At the DFT-PBEsol level, a sheet of NbSSe (+4.5% uniaxial strain in its plane, at right angles to a shortest lattice vector) (remark: doubtful) shows a vacuum work function of 5.72 eV.
At the WC level, a sheet of ReSTe (on the lattice of WSTe) (remark: doubtful) shows a vacuum work function of 3.86 eV.
At the DFT-PBEsol level, a free-standing 2D crystal of GaSc3SeTe5 (remark: doubtful) shows a vacuum work function of 4.86 eV.
At the DFT (LDA) level, a free-standing 2D crystal of Zr2S2SeTe (lattice parameters set to Mo2S2SeTe values) (remark: doubtful) shows a vacuum work function of 4.84 eV.
At the DFT (r2SCAN) level, a free-standing 2D crystal of SnSTe (remark: doubtful) shows a vacuum work function of 5.12 eV.
According to rev-vdW-DF2, a free-standing 2D crystal of niobium dioxide (uniaxial ε = +0.8% along the shortest lattice translation) (remark: doubtful: the cells may differ in a second way, such as a distortion that only some of them made, so their differences needn't come from the stated change) has a vacuum work function of 7.68 eV.
At the DFT (r2SCAN) level, a free-standing 2D crystal of TiSnSe2Te2 (lattice parameters set to HfSnSe2Te2 values) (remark: doubtful) shows a vacuum work function of 5.25 eV.
At the PW91 level, a free-standing 2D crystal of NbOS shows a vacuum work function of 6.04 eV.
At the r²SCAN+SOC level, a sheet of TiSTe (+3% uniaxial strain along a shortest lattice vector, other dimensions held) (remark: doubtful) shows a vacuum work function of 5.00 eV.
At the DFT (LDA) level, a free-standing 2D crystal of ZrSeTe (in-plane ε_xx = ε_yy = +1%) shows a vacuum work function of 5.09 eV.
At the DFT-PBE level, a free-standing 2D crystal of GeMoO3 shows a vacuum work function of 4.79 eV.
According to DFT-PBEsol, a free-standing 2D crystal of CuSn3O4 (ε_yy = +6%, other strain components zero, y in-plane and ⊥ shortest lattice vector) (remark: doubtful) has a vacuum work function of 4.93 eV.